[LAK ΔSCF on r²SCAN geometries] amorphous 3:1:2 indium-gallium-zinc oxide, O atom (neighbours Zn at 1.93 Å (which has 5 O), In at 2.10 Å (6 O), In at 2.16 Å (5 O), In at 2.21 Å (5 O)), pristine, quenched model 3 (remark: not checked against measurements; a learned potential made the glass): core-level O 1s binding-energy shift (relative to its element's mean in the defect-free film) = -0.33 eV
[r²SCAN+rVV10] polar orthorhombic (Pca21) ZrO2 with Mg on 6.25% of the cation sites and compensating vacancies on 3.12% of the O sites, (111) film at 0% biaxial strain, one quasi-random Zr30Mg2O62 cell, single domain, axis 1 the long one and 3 along the polarization as counted from fluorite: clamped-ion piezoelectric constant e33 = 0.53 C/m², internal-strain part of the piezoelectric constant e33 = -0.93 C/m², clamped-ion elastic constant C33 = 431 GPa
[ωB97M-V//ωB97X-D3(BJ)] the gas-phase dissociation SiEtF⁻ → SiEt + F⁻ (remark: not checked against measurements): dissociation energy at 0 K = 3.38 eV
[PBEsol] NiSi2 in Fm-3m, In on Ni's site (remark: not checked against measurements): isotropic principal value of the elastic dipole (positive if it expands the crystal) = 25.1 eV
[harmonic transition-state theory on r²SCAN+rVV10//rev-vdW-DF2] surface decomposition of SiIN(CH3)2* to SiN(CH3)2* + I* on the Si termination of TiSi2(111) in the C54 phase (remark: the same calculation in rev-vdW-DF2 missed its lab check on barriers): log10 of the forward rate constant in s⁻¹ (200 °C) = 8.7, log10 of the forward rate constant in s⁻¹ (300 °C) = 9.6, log10 of the forward rate constant in s⁻¹ (400 °C) = 10.2, log10 of the backward rate constant in s⁻¹ (300 °C, per site at unit coverages) = 9.6
[CCSD(T)//ωB97X-D3(BJ)] the gas-phase dissociative ionization e⁻ + MoF2Cl2 → MoFCl2⁺ + F + 2 e⁻ (remark: not checked against measurements): thermochemical threshold energy at 0 K = 13.65 eV
[r²SCAN+rVV10//rev-vdW-DF2] adsorbed AlClI2 on Al/Sc-terminated Al3Sc(111) (remark: the same calculation in rev-vdW-DF2 missed its lab check): adsorption energy (negative if bound) = -2.34 eV, formation energy (against Al(s), HCl(g), HI(g) and H2(g)) = -5.26 eV
[r²SCAN] asymmetrical [110] tilt boundary (0 0 1)∥(-7 7 2) (78.6° misorientation) in RuAl with the CsCl structure: excess volume per area = 0.39 Å, shortest Al-Al distance = 2.58 Å, shortest Al-Ru distance = 2.36 Å, shortest Ru-Ru distance = 2.47 Å